Calculated properties

orthorhombic Pt1 Si2 Zr1 [Pmn2₁] by PBEsol => density of states within about 0.2 eV of the Fermi level 0.285 states/eV per atom
(11-20)-oriented hexagonal Mo1 Ru1 surface [P-6m2], 4.1 Å thin film by r²SCAN => density of states within about 0.2 eV of the Fermi level 1.140 states/eV per atom